| Formula | Space group | Theory | Remark | net magnetization [μ_B/atom] |
|---|---|---|---|---|
| BiTeSe | C2/m | r2SCAN+rVV10 | - | 0.00 |
| LaZn3As3 | Pnma | r2SCAN+rVV10 | - | 0.00 |
| ordered Mg0.5Cd0.5SnP2 | I-4 | HSE06 | - | 0.00 |
| C6ON4 | P21/c | r2SCAN+rVV10 | - | 0.00 |
| Fe15Ge8O36 | P-1 | r2SCAN+U | - | 0.00 |
| Tl2HgSiTe4 | I-42m | r²SCAN | - | 0.00 |
| Nb4VSe8 | P63/mmc | r²SCAN | the magnetic order is undecided | 0.00 |
| ScZr3Co2 | Cmme | r²SCAN | - | 0.00 |